Calculated properties

[DFT (PBEsol)] orthorhombic V₈CdIr₇ (Fmmm, orthorhombic), two solute atoms near each other (remark: doubtful): interaction energy of the pair (negative for attraction) = -0.050 eV
[v2-sregTM] SrPtZn (P4/nmm): density of states within about 0.4 eV of the Fermi level = 0.380 states/eV per atom
[DFT-LDA] cubic boron monoarsenide (110) (F4̄3m, cubic), 22.0 Å thick film: calculated band gap = 0.2 eV [expt.: BAs (cubic, F-43m): band gap 2.1 eV (single crystal, (110) face, approximate, interior of cleaved surface, p-type, possible tip-induced band bending, scanning tunnelling spectroscopy)]
[vdW-DF-cx] YAgIn5 (P4/mmm): density of states within about 0.4 eV of the Fermi level = 0.423 states/eV per atom
[DFT-LDA] orthorhombic hafnium dioxide (001) (Pbcn, orthorhombic), 10.4 Å thick film: electron affinity = 3.1 eV [expt.: HfO2 (phase not stated): electron affinity 2.5 eV]
[r2SCAN+SOC] tetragonal TaNbW₂ (P4/mmm, tetragonal): energy of formation = -0.1 eV per atom
[HISS+SOC] tetragonal InAl₄Sb₅ (100) (I4̄, tetragonal), 9.8 Å thick film (remark: doubtful: it includes the strain energy of another functional's geometry): surface energy = 1.1 J/m²
[r2SCAN+SOC] Ta4N5 (I4/m): density of states within about 0.4 eV of the Fermi level = 0.178 states/eV per atom
[DFT-LDA] hexagonal Ca₅Bi₃ (P6₃/mcm, hexagonal): density of states within about 0.4 eV of the Fermi level = 0.333 states/eV per atom
[PBEsol+SOC] Ru2IrO6, (0001) film, about 8 Å thick ({111} on the underlying cubic axes), with Se for the outermost O: density of states within about 0.2 eV of the Fermi level = 0.634 states/eV per atom, largest spin moment on one atom = 1.108 μB, largest orbital moment on one atom, in size = 0.094 μB
[DFT-LDA] tetragonal BeZn₃Se₄ (I4̄2m, tetragonal), B substituting for Be (B_Be), substituted fraction x = 1/4: calculated widest gap near the Fermi level = 1.471 eV, calculated gap between filled and empty levels = 0.000 eV
[HSE06 hybrid DFT] Zr2NbAg, (110) film, about 7 Å thick, with Cd for the outermost Ag: density of states within about 0.2 eV of the Fermi level = 0.894 states/eV per atom
[HSE06 hybrid DFT] orthorhombic AgInSSe (I2₁2₁2₁, orthorhombic), Tl substituting for In (Tl_In), substituted fraction x = 1/8: lattice constant a = 5.978 Å, lattice constant b = 6.101 Å, lattice constant c = 11.66 Å, mean distance from the doped site to its 4 nearest neighbours = 2.605 Å, change in volume per atom = 0.465 %
[HSE06 hybrid DFT] Ti₅Sb₃, (101)-cut slab, slab thickness of about 7 Å: calculated band gap = 0.0 eV
[OFR2] cubic BaSrCaRuO₆ (F4̄3m, cubic) (remark: not the ground state): volume = 14 Å³ per atom
[r2SCAN meta-GGA] zinc molybdenum oxide, Li substituting for Zn (Li_Zn) in a sheet, substituted fraction x = 1/6: largest spin moment on one atom = 0.089 μB
[HSE12s] Y6FeTe2 (P-62m), Se substituting for Te, 1 in 6: density of states within about 0.4 eV of the Fermi level = 0.732 states/eV per atom, spin polarisation near the Fermi level = 20.97 %, net spin moment of the cell = 4.84 μB, largest spin moment on one atom = 3.441 μB
[optPBE-vdW] tetragonal Ag₅Se₄ (I4/m, tetragonal), Cu substituting for Ag (Cu_Ag) (6-fold site), substituted fraction x = 1/15 (remark: doubtful: it includes the strain energy of another functional's geometry): substitution energy = -0.2 eV
[HISS+SOC] tetragonal MgTaPt₂ (110) (P4/mmm, tetragonal), 12.1 Å thick film (remark: doubtful: it includes the strain energy of another functional's geometry): surface energy = 2.2 J/m²
[r2SCAN meta-GGA] tetragonal Hf₄MoWPb₂ (P4/mmm, tetragonal): lattice constant a = 3.528 Å, lattice constant c = 6.531 Å, density = 14.38 g/cm³, mean distance to the nearest neighbour = 2.944 Å, mean distance from Mo to its 8 nearest neighbours = 2.905 Å, mean distance from W to its 8 nearest neighbours = 2.905 Å
[r2SCAN meta-GGA] tetragonal NbRhCo₂ (P4/mmm, tetragonal), neutral Rh monovacancy (V_Rh), 32-atom host supercell, chemical potentials taken from the elemental phases: defect formation energy = 2.9 eV
[LAK] tetragonal TaVW₄ (P4/mmm, tetragonal), neutral W monovacancy (v_W) (next to 4 Ta, 1 V and 9 W), 24-atom host supercell, chemical potentials taken from the elemental phases (remark: doubtful: it includes the strain energy of another functional's geometry): defect formation energy = 3.5 eV
[HSE03] L12 Pt₃Sn (Pm3̄m, cubic), Be substituting for Pt (Be_Pt), 4.17% Be doping: density of states within about 0.4 eV of the Fermi level = 0.236 states/eV per atom
[HSEsol] orthorhombic Ca₅Ge₃O (Fmmm, orthorhombic): density of states within about 0.4 eV of the Fermi level = 0.430 states/eV per atom
[DFT (PBEsol)] rhombohedral Ti₃TaC₂N₂ (112̄0) (R3̄m, rhombohedral), 7.6 Å thick film: calculated band gap = 0.0 eV
[HSE06+D3(BJ)] monoclinic Hf₂Zr₂S₇Se (Cm, monoclinic), isolated sheet, 2-layer-thick film: calculated smallest direct gap = 1.717 eV
[WC] rhombohedral CaLa₂HfO₆ (R3, rhombohedral), Bi substituting for Hf (Bi_Hf), substituted fraction x = 1/4: net spin moment of the cell = 1 μB, largest spin moment on one atom = 0.177 μB
[DFT-LDA] WSiC2 (R3m), (11-20) surface, 7.7 Å film (remark: doubtful: it includes the strain energy of another functional's geometry): surface energy = 2.4 J/m²
[BEEF-vdW] Cs2LaLuS4 (P-3m1), neutral La vacancy, 32-atom cell: calculated widest gap near the Fermi level = 2.313 eV, calculated gap between filled and empty levels = 0.000 eV
[DFT-LDA] AgAl (P63/m), (0001) surface, 9.4 Å film: density of states within about 0.2 eV of the Fermi level = 0.296 states/eV per atom
[DFT-LDA] WMoSeTe3 (Pmn21), sheet, 1 layer: mean electron mass = 0.46 electron masses
[DFT-LDA] rhombohedral Hf₅TiNbN₇ (R3m, rhombohedral), Sn substituting for Hf (Sn_Hf) (site 4 of 5), 20% Sn doping: density of states within about 0.4 eV of the Fermi level = 0.269 states/eV per atom